[HSE06 ΔSCF on r²SCAN+rVV10 geometries] bare monoclinic HfO2(001), surface Hf atom (bonded to 4 O, and to O of the adsorbate; 0.8 Å below the adsorbate-free surface's top heavy atom) beside reacted MeOH (split into CH3O (on Hf) and H (on O)), coverage 0.95 per nm² (remark: its lab check passed, but had no case like this; the surface is metastable, as it has a lower form; other products may be lower; less sure for a transition metal in a compound): Hf 4f7/2 binding energy shift relative to the substrate peak = -0.34 eV